Within LAK with a full core hole on r²SCAN geometries, the O atom (of those within 4 Å) whose 1s level changes most at an O vacancy (charge +2) in underdense amorphous InGaZnO4 of density 4.75 g/cm³ (remark: such values missed their lab check; a learned potential made the glass; some sites include a lasting rearrangement of the glass) is found to have a normalized first moment of the O K-edge XAS over 528–548 eV (1 eV broadening, energy axis aligned to the experimental ZnO peak, highest of 15 sites) of 538.80 eV, a 1σ spread of the O K-edge absorption centroid over 15 sites of 0.23 eV, an O K-edge onset shift relative to the same atom without the defect, averaged over 15 sites of -0.17 eV, a defect-induced shift of the O K-edge XAS onset for the same atom (lowest of 15 sites) of -1.25 eV, a ΔE_onset (O K-edge XAS, same atom with defect minus without, max over 15 sites) of 0.72 eV and a spread (1 s.d.) of the X-ray absorption onset shift at the oxygen K edge among 15 sites of 0.52 eV.